Computed values

With RS-DDH, we obtain for a neutral Ga-on-As antisite in GaAl3P3As in Amm2 (32-atom cell) (remark: doubtful: the moment doesn't fit the electron count, so bands are partly filled on this k-mesh) a calculated largest gap near EF of 0.432 eV, a calculated highest occupied to lowest unoccupied eigenvalue gap of 0.000 eV, a net spin magnetic moment per cell of 1 μB and a largest on-site spin moment of 0.186 μB.
Calculations on rhombohedral perovskite NbKO3 with r²SCAN yield a calculated largest gap near EF of 2.588 eV and a calculated highest occupied to lowest unoccupied eigenvalue gap of 2.588 eV.
With HSE, we obtain for Be substituting for Ge (site 2 of 2) in 4H-Ge in P63/mmc (1 in 32) a calculated largest gap near EF of 0.395 eV and a calculated highest occupied to lowest unoccupied eigenvalue gap of 0.000 eV.
Calculations on tetragonal AcKCl4 in P4/mmm with r²SCAN yield a calculated largest gap near EF of 5.084 eV and a calculated highest occupied to lowest unoccupied eigenvalue gap of 5.084 eV.